Calculated properties

Compound & Symmetry & Case & Theory & Remark & Result \\
\hline
4H-carborundum & P6_3mc & Mg–C complex (MgSi–CSi), 4H polytype, charge +1, spin 3/2, on the hexagonal site of Si and the quasi-cubic site of Si, about Cs symmetry, nucleus: Mg with 4 C at 2.13 to 2.24 Å, part of the defect, 3.02 Å from the atom with the most spin & PBEsol on HSE06 geometries & - & net unpaired spin inside the atomic Voronoi polyhedron 0.084 electrons \\
alpha-quartz silicon(IV) oxide & - & Zr–F complex (ZrSi–FO), charge 0, spin 1/2, about C1 symmetry, nucleus: Si with 3 O at 1.61 to 1.62 Å and 1 F at 1.69 Å, 3.01 Å from the atom with the most spin & PBEsol on HSE06 geometries & this charge is never the stable one & net unpaired spin inside the atomic Voronoi polyhedron 0.171 electrons \\
sapphire (aluminium oxide) & - & Ni interstitial (Ni_i), charge -1, spin 1/2, about C1 symmetry, nucleus: Ni with 3 O at 1.97 to 2.22 Å and 4 Al at 2.18 to 2.28 Å, part of the defect and with the most spin & hybrid DFT (HSE06) & this charge is never the stable one & net unpaired spin inside the atomic Voronoi polyhedron 0.216 electrons; s-orbital spin population in the atom's PAW sphere 0.097 electrons; p contribution to the site's PAW-sphere spin magnetisation 0.015 electrons; Nd↑ − Nd↓ in the atom's PAW sphere 0.029 electrons \\
zinc-blende SiGe & F-43m & vanadium interstitial, an ordered alloy, charge 0, spin 1/2, about C3v symmetry, nucleus: Si with 4 Ge at 2.38 to 2.42 Å and 1 V at 2.53 Å, 2.53 Å from the atom with the most spin & DD-PBE0 on HSE06 geometries & the ground state is unsure & net unpaired spin inside the atomic Voronoi polyhedron 0.015 electrons \\